Computed values

At the HSE06 ΔSCF on r2SCAN+rVV10 geometries level, a surface O atom (bonded to 2 Ga, and to Ga of the adsorbate; 1.7 Å below the adsorbate-free surface's top heavy atom; one of 2 alike) beside the adsorbed product of the step O-H* + O-GaEt2* → (O)2GaEt* + C2H6 (earlier: GaEt3 binds at O-H and loses Et as C2H6) on hydroxylated β-Ga2O3(010) (5.8 terminal OH/nm², 5.8 bridging OH/nm²) (θ = 0.73 nm⁻²) (remark: its lab check passed, but had no case like this; the product may have lower forms) shows an O 1s core ionization energy (relative to the vacuum level of the surface with no adsorbate, calibrated using one experimental peak) of 535.63 eV and an oxygen 1s core-electron binding energy shift (ΔCEBE) from the same level in the substrate of -0.12 eV.